First-principles data

Crystal, Space group, Method, Average altermagnetic spin-splitting energy at the PBE level [eV], Largest altermagnetic band splitting calculated with PBE [eV], Maximum site-resolved magnetic moment calculated with PBE [μB]
Mn2CrF6, #136, "PBE, unrelaxed", 0.079, 0.20, 4.11